Calculated properties

| compound | space group | functional | result |
|---|---|---|---|
| Gd2FeSbO7 | Imma | r²SCAN+U shifted to the HSE06 gap | refractive index na at 589 nm 2.15; RI at 589 nm (along b) 2.08; refractive index for 589 nm light polarised parallel to the c-axis 2.10 |
| Ag3TaSe4 | P-43m | r²SCAN+rVV10 | shear modulus 9.5 GPa; Young modulus 25.1 GPa; Poisson ratio (ν) 0.32; ρ_calc 5.85 g/cm3; bulk modulus B 23.6 GPa; universal anisotropy index A^U 1.9 |